Task: estimate the r2SCAN+rVV10 result for the reaction O-H* + HfCl4 → O-HfCl3* + HCl (first ligand exchange) on hydroxylated rutile-SnO2(110) carrying 4.7 terminal OH nm⁻² and 4.7 bridging OH nm⁻² (1.29 nm² cell) (remark: sensitive to the slab's thickness).
Answer: d(H–Cl) at the TS (bond formed) 1.70 angstrom, d(Hf–O) at the TS (bond formed) 2.04 angstrom, TS bond length of the O–H bond that is cleaved 1.07 angstrom, TS bond length of the Hf–Cl bond that is cleaved 3.23 angstrom and lower bound on the size of the imaginary frequency along the reaction coordinate at the TS 68 1/cm

Q: What does one-shot HSE06 on r2SCAN+rVV10 orbitals and geometries give for a free-standing (100) film of 2 cation layers cut from body-centred tetragonal (P42/mnm) ZnO (indexed on a 5.5 × 5.5 × 3.3 Å cell, bare) (remark: not checked against measurements; the k-mesh can miss a band edge)?
A: The ionization energy averaged over both surfaces is 6.62 eV, the E_vac − E_CBM averaged over both faces is 3.40 eV and the calculated energy gap (counting any surface states) is 3.22 eV.

Task: estimate the transition-state theory on r2SCAN+rVV10 result for the reaction Br* + H* → HBr(g) (recombinative desorption) at the two atoms of one dimer (Ge-Br and Ge-H) on otherwise H-covered Si(001)-2×1 (2.36 nm² cell) (remark: this method missed its lab check on barriers; the products lie above the transition state; the saddle may be that of another motion).
Answer: log k (base 10, s⁻¹), 400 °C -1.1, log k (base 10, s⁻¹), 600 °C 2.4, log k (base 10, s⁻¹), 800 °C 4.7 and log k (base 10, s⁻¹), 1000 °C 6.2

Task: estimate the r2SCAN ΔSCF on HSE06 geometries result for a Si atom (bonded to 3 Si at 2.35 to 2.42 Å; 2.0 Å from the defect's centre; 3.9 Å into the Si from the interface) at a Si vacancy (charge 0; 4.8 Å into the Si from the interface) in a stack of SiO2 film on the Si(001) substrate in model 3 (remark: atoms' shifts narrowly missed their lab check; one small model of the interface; the frozen core made Si's shifts 12% too large in test molecules).
Answer: ΔBE (Si 2p, same atom, with defect minus without) 0.33 eV

Task: estimate the harmonic transition-state theory on rev-vdW-DF2 result for breakdown of CH2CHCHCO already adsorbed on iridium (211) into CH2CHCH* and CO* (remark: this method missed its lab check on barriers; the saddle is mainly another motion than the bond's breaking).
Answer: log10 of the rate constant of the forward reaction in s⁻¹ at 200 °C 9.5, log10 of the rate constant of the forward reaction in s⁻¹ at 300 °C 10.0, log10 of the rate constant of the forward reaction in s⁻¹ at 400 °C 10.3, log10(k_rev/s⁻¹) at 300 °C, per site at unit coverages -0.2 and log10 γ at 300 °C, γ = reaction probability per gas-surface collision 0.0

Q: What does PBE0-D3(BJ) on r2SCAN+rVV10 geometries give for the reaction Si-Si + NH3 → Si-NH2 + H-Si of one molecule with one Si-Si bond in amorphous SiOₓ with x = 1.5 (modelled as Si44O66) (at one 2.36 Å bond picked for a low product, with the attacked Si bonded to 2 O and 2 Si, and the leaving Si to 2 O and 2 Si at angles of 97°, 115° and 117° to the bond) (remark: the glass is a bond-switching model)?
A: The calculated Γ-point band gap of the cell before the molecule is introduced is 4.58 eV, the calculated Γ-point band gap of the supercell in the pre-reaction complex is 4.11 eV, the calculated Eg (Γ point, TS) is 3.69 eV and the calculated cell bandgap at the Γ point after the reaction is 5.08 eV.

Q: What does LDA give for tetragonal (P42/nmc) HfO2 (clamped to the polar phase's (101) plane at -1% biaxial strain, in its own lowest orientation) (remark: not checked against measurements)?
A: The ε∞ (mean) is 5.22.

Task: estimate the harmonic transition-state theory on rev-vdW-DF2 result for CH2N(ads) → CH2(ads) + N(ads) on the Ni(111) surface (remark: this method missed its lab check on barriers).
Answer: log10 of the rate constant of the forward reaction in s⁻¹ at 200 °C -1.4, log10 of the rate constant of the forward reaction in s⁻¹ at 300 °C 1.1, log10 of the rate constant of the forward reaction in s⁻¹ at 400 °C 2.9 and log10(k_rev/s⁻¹) at 300 °C, per site at unit coverages 3.1

Q: What does B2GP-PLYP-D3(BJ)//ωB97X-D3(BJ) give for gaseous RuBr2(CO)2 (name: dibromodicarbonylruthenium) (remark: not checked against measurements; a ground state's spin is unsure)?
A: The adiabatic ionisation energy is 8.99 eV.

Q: What does CCSD(T)//ωB97X-D3(BJ) give for electron-impact ion-pair formation from gas-phase MoBr2(CO)2 giving MoBr(CO)2⁺ and Br⁻ (remark: not checked against measurements; a ground state's spin is unsure)?
A: The minimum energy thermochemically required for the reaction at 0 K is 7.99 eV.

Q: What does r2SCAN+rVV10 give for paired La_Hf and V_O at the 180° DW on (100) in o-Hf0.5Zr0.5O2 (Pca2_1) (with the tetragonal pattern kept and the polar layers in register, cations ordered in planes that alternate along c, charge +1, defect at (0, 0, 0) and (0.25, -0.25, -0.25) of the non-polar parent's cell, 3-fold O site, one defect per 51 Å² of wall) (remark: not checked against measurements; uncorrected for its images' field, which can attract the wall)?
A: The unsigned energy difference of the defect between the two domains is 0.851 eV.

Q: What does r2SCAN give for a free-standing 0.43 nm thick (0001) film of WC (P-6m2) (3 atomic layers, both faces W-terminated, 300 K, current along [11-20]) (remark: not checked against measurements)?
A: The ballistic Landauer conductance per unit width at μ − EF = -0.2 eV is 2.78 G₀/nm, the ballistic Landauer conductance per unit width at μ − EF = -0.1 eV is 2.75 G₀/nm, the ballistic Landauer conductance per unit width at μ − EF = +0.1 eV is 2.89 G₀/nm and the ballistic Landauer conductance per unit width at μ − EF = +0.2 eV is 4.53 G₀/nm.

Task: estimate the r2SCAN result for an O atom (bonded to 1 Ga and 3 Zn; 3.53 Å from the defect) at interstitial H (charge -1; as H on metal; nearest metals Zn at 1.7 Å, Zn at 1.8 Å, Zn at 2.4 Å, Zn at 2.6 Å and Zn at 2.6 Å) in amorphous mixed oxide of indium, gallium and zinc in the atomic proportions 1:1:4 (remark: such values missed their lab check; a learned potential made the glass; usually not the lowest form at this charge).
Answer: C_Q(¹⁷O) -2.45 MHz and EFG tensor asymmetry 0.09

Task: estimate the rev-vdW-DF2//r2SCAN+rVV10 result for an inhibitor layer of butanoic acid (bound by nPrCOOH + NH2* → C4H7O2* + NH3) on amorphous Si3N4 with 4.3 NH2 and 4.3 NH per nm² (1.16 nm² cell) (remark: r2SCAN+rVV10 missed its lab check on layers' densities and losses; one patch of a glass that a learned potential made; the slab has a lower form).
Answer: full-layer coverage, until sites run out or further molecules gain over 0.6 eV less than the first 4.3 molecules per nm²

Task: estimate the r2SCAN+rVV10 result for tetragonal (P42/nmc) ZrO2 with Ge on 6.25% of the cation sites, with the dopants filling adjacent cation planes in turn, normal to the polar phase's b axis (stress-free, Zr30Ge2O64 cell).
Answer: average dynamical charge of Ge, Born (transverse) 3.79 e, average dynamical charge of Zr, Born (transverse) 5.44 e and average dynamical charge of O, Born (transverse) -2.67 e

Q: What does harmonic transition-state theory on r2SCAN+rVV10//rev-vdW-DF2 give for the reaction Al(C2H5)2F* → Al(C2H5)F* + C2H5* on Al/Ni-terminated NiAl(110) (remark: the same calculation in rev-vdW-DF2 missed its lab check on barriers)?
A: The log10 of the rate constant of the forward reaction in s⁻¹ at 200 °C is 9.7, the log10 of the rate constant of the forward reaction in s⁻¹ at 300 °C is 10.1, the log10 of the rate constant of the forward reaction in s⁻¹ at 400 °C is 10.4, the log10(k_rev/s⁻¹) at 300 °C, per site at unit coverages is 10.5 and the log10 γ at 300 °C, γ = reaction probability per gas-surface collision is 0.0.